CCHCH(O)CC on Ru(10-15); rev-vdW-DF2; net atoms-in-molecules (AIM) charge of the adsorbate -1.72 e; adsorption-induced work function change at a coverage of one adsorbate per 1.35 nm² -0.11 eV; highest harmonic wavenumber of the adsorbate 3001 cm⁻¹
(101) twin boundary in MnP-type NiSi with interstitial F, most stable interstitial segregation site, A = 1.01 nm² per solute atom; r²SCAN (remark: not checked against measurements); energy change on segregation from an interstitial site in bulk NiSi (negative if energetically favourable) -1.92 eV
the reaction SiBrI3* → SiBrI2* + I* on Si-terminated C54-TiSi2(111); r²SCAN+rVV10//rev-vdW-DF2 (remark: the same calculation in rev-vdW-DF2 missed its lab check); activation barrier relative to the adsorbed reactant 0.22 eV; E_TS − E(gas-phase reactant) -0.48 eV
free pair of neutral fluorine and yttrium atoms, state: lowest found, energy reference: free atoms; scalar-relativistic MP2 (remark: not checked against measurements); two-body interaction energy at 0.45 Å separation 980.5 eV; two-body interaction energy at 0.5 Å separation 732.9 eV; two-body interaction energy at 0.6 Å separation 422.7 eV; two-body interaction energy at 0.7 Å separation 242.3 eV; two-body interaction energy at 0.8 Å separation 138.9 eV; two-body interaction energy at 0.9 Å separation 80.83 eV
beta-Si3N4 [P63/m], vacancy–Mg defect pair (V(N)–Mg(Si)), 3-fold Si-coordinated N site, mean distance 1.73 Å, total magnetic moment 0 μB for q = -1 and 1 μB for q = -2; r²SCAN + one-dimensional multiphonon theory with HSE06 coupling (remark: such values missed their lab check badly, and real capture can be far faster); direct non-radiative multiphonon capture cross-section for electrons at 300 K, defect initially in charge state -1 1e-18 cm²
Si–N bond cleavage by HF together with H3O⁺ in the silicon nitride cluster model Si(NHSiH3)(OH)2-NHSiH3 in aqueous solution, 3 extra explicit H2O, [preassociated etchant] = 1 M, associative mechanism; r²SCAN-D4/SMD//B3LYP-D4 (remark: this method missed its lab check; rough, as its top isn't a saddle; ωB97M-V's Si-N barriers are far below those from measured etch rates); ΔG‡ at 25 °C (maximum rise in G from the reactants or any prior minimum) 32.5 kJ mol⁻¹; log₁₀(k_TST/s⁻¹) per bond (25 °C, [preassociated etchant] = 1 M) 7.1
O vacancy near the amorphous HfO2/amorphous Al2O3 interface, 1.9 Å into the amorphous Al2O3 from interface 1, total charge 0, reaction: the O vacancy + H2 → 2 H on its cations; HISS + transition-state theory with a kT/h prefactor (remark: one path at one site in one model; not checked against measurements); log10(k_f/s⁻¹) with zero-point energy correction at 125 °C 1.1; log10(k_f/s⁻¹) with zero-point energy correction at 400 °C 6.1; log10(k_rev/s⁻¹) with zero-point energy correction at 125 °C -14.5; log10(k_rev/s⁻¹) with zero-point energy correction at 400 °C -3.0
reaction Ti(N(CH3)2)2Cl2* + Al(N(CH3)2)2* → Al(N(CH3)2)2Cl* + Ti(N(CH3)2)2Cl* on Al-terminated γ-TiAl(110); r²SCAN+rVV10//rev-vdW-DF2 (remark: this method puts whole depositions too far uphill; the slab's lower magnetic state isn't used); reaction energy for separately adsorbed reactants and products -0.11 eV
TaN(001)/a-HfO2/TaN(001) stack, O atom (bonded to 3 Hf at 1.99 to 2.52 Å; 4.1 Å into the amorphous HfO2 from the electrode's outer plane) in a stack; PBEsol ΔSCF on r²SCAN geometries (remark: atoms' shifts narrowly missed their lab check; one small model of the interface; the oxide's binding energies are probably too high); BE(O 1s) from the Fermi level after calibration against a single measured line 531.20 eV
shorted thin-film capacitor of wurtzite-structured AlN(0001) with Ti-terminated TiC(111) as top and bottom electrodes, 8 cation planes thick, rock-salt TiC strained to fit the film, abrupt single-domain model, at the interface that the polarization points away from; r²SCAN+rVV10 (remark: not checked against measurements); area-normalised count of contacts from film nitrogen to electrode titanium 12.0 per nm²; shortest contact distance between film N and electrode Ti atoms 2.03 Å; mean contact distance d(N_film–Ti_electrode) 2.03 Å; area-normalised count of contacts from film aluminum to electrode titanium 36.0 per nm²; shortest contact distance between film Al and electrode Ti atoms 3.17 Å; mean contact distance d(Al_film–Ti_electrode) 3.17 Å
wurtzite AlN with Lu on 33.3% of the cation sites, (0001) film at -3% biaxial strain, one quasi-random Al32Lu16N48 cell, uniform polarization reversal through the layered hexagonal structure; r²SCAN+rVV10; transition-state cell volume normalised by the number of cation sites 22.80 Å³; ratio of lattice constants c/a at the transition state 1.589; theoretical bandgap energy (at the transition state) 2.6 eV
ferroelectric t-BaTiO3(001) (P4mm) between (001)-oriented platinum plates with no voltage across them, 9 cation planes thick, ending in BaO, fcc Pt strained to fit the film, abrupt single-domain model; LDA on r²SCAN+rVV10 geometries (remark: not checked against measurements; the film is so thin that its interfaces distort its middle); electric field across the film thickness (negative when opposing the polarisation) 1.1 MV/cm
adsorbed HBr on Al/Sc-terminated Al3Sc(111); r²SCAN+rVV10//rev-vdW-DF2 (remark: the same calculation in rev-vdW-DF2 missed its lab check on binding energies; some starts fell apart, so it may be short-lived); G_ads (harmonic), 10 Pa, 200 °C 0.58 eV; G_ads (harmonic), 10 Pa, 300 °C 0.78 eV; G_ads (harmonic), 10 Pa, 400 °C 0.98 eV
solid C8H28N8Si (SMILES CN(C)N[Si](NN(C)C)(NN(C)C)NN(C)C), molecular crystal, space group P2/c, 4 formula units per primitive cell; r²SCAN-D4//rev-vdW-DF2 (remark: the same calculation in rev-vdW-DF2 missed its lab check on differences between like compounds); static sublimation energy without vibrational contributions 117.9 kJ mol⁻¹; enthalpy of sublimation at 298 K, estimated as the static sublimation energy minus 2RT 112.9 kJ mol⁻¹; ΔE_disp (D4 part of the static sublimation energy) 66.0 kJ mol⁻¹
low-cristobalite SiO2(101) (single-silanol coverage: 4.9 nm⁻²), gain peak (mostly the C-O stretch of CO bonded to Mo; the 3rd highest in wavenumber of 4 such) in the infrared difference spectrum (after less before, reacting groups only, field normal to the surface, 20 cm-1 line width) of the step Mo(CO)6 → Mo(CO)5* + CO, 1.6 nm² supercell; r²SCAN+rVV10 (remark: such values missed their lab check in r2SCAN+rVV10; the product may have lower forms); harm. freq. 2001 cm⁻¹
gas-phase dissociative ionization e⁻ + Mo(NtBu)H → Mo(NtBu) + H⁺ + 2 e⁻; PBE0-D3(BJ)//ωB97X-D3(BJ) (remark: not checked against measurements; a ground state's spin is unsure); thermodynamic threshold (T = 0 K) 16.81 eV